Simulation summary

At the RPBE//rev-vdW-DF2 level, *CH₂CH → *C₂H₂ + *H over Ru(101̄5) shows an E_a from the adsorbed reactant of 0.32 eV.